DFT results

MgSc2Zn8 (space group Immm, no. 71)
functional: DFT (r2SCAN)
shortest Zn–Zn distance: 2.31 angstrom
Mg–Zn nearest-neighbor distance: 2.77 angstrom
Sc–Zn nearest-neighbor distance: 2.79 angstrom

Ba3Pd2Ag2Zn4 (space group P-3m1)
functional: DFT (r2SCAN)
Ag–Zn nearest-neighbor distance: 2.61 angstrom
Pd–Zn nearest-neighbor distance: 2.61 angstrom
Ba–Pd nearest-neighbor distance: 3.45 angstrom
Ba–Zn nearest-neighbor distance: 3.46 angstrom